Simulation summary

Calculations on CaPtN (space group P4/mmm, No. 123) with DFT (PBEsol) (remark: without LO-TO splitting) yield a highest phonon wavenumber at q = 0 (without LO–TO splitting) of 856 cm-1.
With DFT (PBEsol), we obtain for MgSc3Ru2 (space group P4/mmm, No. 123) (remark: without LO-TO splitting) a highest phonon wavenumber at q = 0 (without LO–TO splitting) of 309 cm-1.
With DFT (r2SCAN), we obtain for ordered CsK1.5Na0.5H2F (space group C2, No. 5) (remark: without LO-TO splitting) a highest phonon wavenumber at q = 0 (without LO–TO splitting) of 894 cm-1.
With PET-OMat-S (machine-learned potential), we obtain for CaScCuTe3 (space group P2_1/m, No. 11) (remark: without LO-TO splitting) a highest phonon wavenumber at q = 0 (without LO–TO splitting) of 229 cm-1.
With DFT (r2SCAN), we obtain for Ga2At3 (space group I4_1/amd, No. 141) (under biaxial strain of +1.5% in the (110) plane, other dimensions fixed) (remark: without LO-TO splitting) a highest phonon wavenumber at q = 0 (without LO–TO splitting) of 101 cm-1.
Calculations on LiAgGa2S4 (space group I-42m, No. 121) ((001) in-plane biaxial strain of -1.2%) with hybrid DFT (HSE06) (remark: without LO-TO splitting) yield a highest phonon wavenumber at q = 0 (without LO–TO splitting) of 384 cm-1.
With DFT (r2SCAN), we obtain for KRb2InF4 (space group Pm) (remark: without LO-TO splitting) a highest phonon wavenumber at q = 0 (without LO–TO splitting) of 331 cm-1.
Calculations on Ca3In2O6 (space group I4/mmm, No. 139) with DFT (r2SCAN) (remark: without LO-TO splitting) yield a highest phonon wavenumber at q = 0 (without LO–TO splitting) of 689 cm-1.